First-principles data

1. monoclinic Ga₄Y₃N₇ [C2/m]: PET-OMat-S (machine-learned potential) minimum optical phonon frequency ω_min at the Γ point (imaginary modes negative) -271.1 1/cm
2. CoCu [Cmmm]: DFT-r2SCAN DOS near EF (about ±0.2 eV) 0.637 states/eV per atom, avg. Fermi velocity vF 4.528 10⁵ m/s, near-EF spin polarization -57.33 %, largest on-site spin moment 1.869 μ_B
3. TaNb4N5 [P-6m2], -1.2% biaxial strain in the (11-20) plane: DFT-r2SCAN unit cell dimension a 2.929 Å, unit-cell parameter c 14.22 Å, volumetric mass density 9.686 g/cc, mean NN distance 2.205 Å, shortest Ta nearest-neighbour distance 2.202 Å, longest center-to-vertex distance in the Ta coordination polyhedron 2.217 Å
4. monoclinic TaGe [Pm]: DFT-PBEsol DOS near EF (about ±0.4 eV) 0.553 states/eV per atom